DFT results

Q: What does r²SCAN+rVV10 give for VBSeS3 (C2/m)?
A: The volume per atom is 18.4 A^3/atom.

Q: What does r²SCAN+rVV10 give for ZrAsTe (Immm) (no spin)?
A: The volume per atom is 23.8 A^3/atom.